Calculated properties

r2SCAN meta-GGA predicts that LaMg2Pt [Cmcm] has a width of hyperbolic range of 0.00 eV and a mean interband ε2 from 800 to 2500 nm of 34. r2SCAN meta-GGA gives Ra2ZnF6 [I4/mmm, No. 139] a formation energy of -3.61 eV/atom. HSE06 hybrid DFT gives CaNiPdP2 [I-4m2] a calculated band gap of 0.00 eV. r2SCAN meta-GGA predicts that Hf4MoZn3 [P4/mmm, No. 123] has a states at the Fermi level of 0.50 per eV per atom. r²SCAN+rVV10 gives Rb3Re2NCl10 [I4/mmm] a calculated band gap of 1.17 eV. r2SCAN meta-GGA predicts that Sr4MgIn [P4/mmm, No. 123] has a magnetisation of 0.031 T and a spin polarisation at Fermi level of -17 %. r2SCAN meta-GGA predicts that La2Cu4AgGe3 [P-4m2, No. 115] has a states at the Fermi level per eV per atom of its element (La 5d) of 0.52, a states at the Fermi level per eV per atom of its element (La 4f) of 0.083, a states at the Fermi level per eV per atom of its element (Cu 3d) of 0.11, a states at the Fermi level per eV per atom of its element (Ag 4d) of 0.045, a states at the Fermi level per eV per atom of its element (Ge 4s) of 0.020 and a states at the Fermi level per eV per atom of its element (Ge 4p) of 0.35. HSE06 hybrid DFT predicts that NaCaPaS4 [Imma, No. 74] has a calculated least direct gap of 2.89 eV, a calculated band gap with spin-orbit coupling of 2.69 eV and a calculated least direct gap with spin-orbit coupling of 2.69 eV. r²SCAN+rVV10 shifted to the HSE06 gap gives Sc2GeI2 [R-3m, No. 166] a calculated onset above band gap of 0.77 eV, an onset of direct absorption at 10 per μm of 1.21 eV and an efficiency of an ideal solar cell 0.5 μm thick by direct absorption of 5.7 %. r2SCAN meta-GGA predicts that YPdCu4 [P-6m2, No. 187] has a colour CIELAB (L*) of 80, a colour CIELAB (a*) of 2, a colour CIELAB (b*) of 4 and a colour CIELAB (C*) of 4. r2SCAN meta-GGA predicts that γ1-Cr5Al8 [I-43m, No. 217] has a largest spin moment within a sphere of 2.85 μB. r2SCAN meta-GGA gives MnPt6Ge [P4/mmm] a bulk modulus of 226 GPa.